Computed values

When the recoil ejection of H2O from the surface of hydroxylated monoclinic HfO2(-111), with 2.3 terminal OH, 2.3 bridging OH and 2.3 H2O per nm² (H₂O launched as a whole along the outward normal, its O having 1 bond to surface Hf and lying 0.25 Å below the outermost atom, 1.31 nm² surface cell, T = 0 K) is calculated with r²SCAN molecular dynamics (remark: not checked against measurements; may be off, as the trajectory didn't conserve energy well; the threshold for a recoil of one of its atoms alone could be quite different), the threshold recoil energy Eth is 1.53 eV and the Eth(recoil)/E_removal(frozen atoms) is 0.92. We ran r²SCAN molecular dynamics on the recoil ejection of AlF2 from the surface of fluorinated α-Al₂O₃(0001) (terminal F 5.1 nm⁻², bridging F 5.1 nm⁻²) (outward normal recoil on the AlF₂ moiety as a whole, bridging ligands shared with neighbours included, surface coordination 2 Al-O/2 F-Al, Al 1.61 Å down from the highest atom, 1.37 nm² surface cell, 0 K) (remark: not checked against measurements; the threshold for a recoil of one of its atoms alone could be quite different) and found that its threshold recoil energy Eth is 14.5 eV and its Eth(recoil)/E_removal(frozen atoms) is 1.32.